1. Na4MgSi2Se6 in C2: DFT-r2SCAN effective mass of electrons 0.77 m₀
2. orthorhombic Ge1 P1 Zr3 in No. 63: DFT-PBEsol bulk modulus 121 GPa
3. tetragonal Mn2 Pb2 Yb1 in No. 139: DFT-PBEsol (remark: not the ground state) mass density 10.78 g/cm^3, nearest-neighbor distance averaged over all atoms 2.777 Å, a-axis lattice constant 4.091 Å, lattice parameter c 12.84 Å, ⟨d⟩ from the Pb site to its 5 NNs 2.730 Å
4. monoclinic Be1 Bi1 P1 Sn1 in No. 9: DFT-HSE06 enthalpy of formation -0.04 eV atom⁻¹
5. Pb3SnS4 in Pmm2, -1.2% uniaxial strain along [010]: rev-vdW-DF2 average volume per atom 26.0 Å3/atom
6. AgGaSO in Pc, P1 order with 50% unlike pairs: SevenNet-0 (machine-learned potential) enthalpy of formation -0.83 eV atom⁻¹
7. CuSnF6 in I4/m: optB88-vdW largest local magnetic moment (spin contribution) 0.730 Bohr magnetons
8. trigonal Co3 Fe2 in No. 156: DFT-PBEsol (remark: doubtful) D(E) averaged from about 0.2 eV below to about 0.2 eV above EF 1.211 states/eV per atom, spin polarisation near the Fermi level -44.50 %
9. MoW in P4/nmm: DFT-r2SCAN average volume per atom 15.8 Å3/atom
10. Hf3TaSe8 in R-3m: HSE06+D3(BJ) (remark: doubtful: it includes the strain energy of another functional's geometry) enthalpy of formation -1.32 eV atom⁻¹
11. La2ScAlSe6 in Fm-3m: DFT-PBEsol enthalpy of formation -1.35 eV atom⁻¹
12. monoclinic Be1 Cu2 Pb1 Te4 in No. 5: DFT-HSE06 D(E) averaged from about 0.4 eV below to about 0.4 eV above EF 0.163 states/eV per atom
13. Mn2Pd3Al in P4mm, spins ferromagnetic: DFT-r2SCAN magnetic moment per atom 1.39 μB per atom
14. PtCu2Al in P4/mmm: DFT-r2SCAN bulk modulus 182 GPa
15. tetragonal Cd1 Se5 Sn4 in No. 87, +0.75% biaxial strain in the (001) plane: PET-OMAD-S (machine-learned potential) average volume per atom 25.9 Å3/atom
16. cubic Ca2 O6 Sn1 Ti1 in No. 225: DFT-PBEsol average volume per atom 12.2 Å3/atom
17. orthorhombic C3 Hf3 Mo1 N1 in No. 38: DFT-PBEsol D(E) averaged from about 0.2 eV below to about 0.2 eV above EF 0.336 states/eV per atom
18. alpha-NiMoO4 in C2/m, +2.4% biaxial strain in the (100) plane, other dimensions held: PBEsol+DMFT largest lasting magnetic moment of any d shell in the paramagnetic regime 1.866 Bohr magnetons, highest instantaneous on-site magnetic moment of the d electrons 1.909 Bohr magnetons
19. orthorhombic Cu3 Ni1 Ru5 in No. 44, -0.5% biaxial strain in the (001) plane: DFT-r2SCAN d_max from Ru to its first coordination shell 2.695 Å, perpendicular strain ε⊥ along the (001) normal 0.460 %
20. tetragonal Br2 Cl4 Cs1 Mn1 Rb1 in No. 119: PET-OMat-S (machine-learned potential) elastic tensor component C44 4.89 GPa, polycrystalline Poisson's ratio ν (Hill average) 0.290, vL (polycrystal) 2.178 km s⁻¹, polycrystalline shear wave velocity 1.184 km s⁻¹, Debye temperature ΘD from the average sound velocity 123.5 K
21. trigonal Ge2 Se1 Sn1 Te2 in No. 164, +3% biaxial strain in the (11-20) plane: DFT (LDA) calculated band gap 0.00 eV
22. tetragonal Cs1 H2 Rb1 in No. 123, +1.2% biaxial strain in the (110) plane: HSE06@PBE calculated band gap 3.46 eV
23. rhombohedral As1 Bi1 Ti2 in No. 166: r2SCAN+rVV10 average volume per atom 20.1 Å3/atom
24. monoclinic Cd2 Hg1 Se4 Zn1 in No. 6: Stillinger-Weber (force field) GH 27.53 GPa, Young's modulus (Voigt–Reuss–Hill average) 71.07 GPa, polycrystalline Poisson's ratio ν (Hill average) 0.291, vL (polycrystal) 3.842 km s⁻¹, polycrystalline shear wave velocity 2.087 km s⁻¹, Debye temperature ΘD from the average sound velocity 232.5 K